| Formula | Symmetry | Case | Theory | Calculated band gap [eV] |
|---|---|---|---|---|
| MoPt₅ | Cmmm, orthorhombic | - | mBEEF | 0.00 |
| Ba2SrWO6 | C2/m | (010) surface, 12.0 Å film | HSE06 hybrid DFT | 3.88 |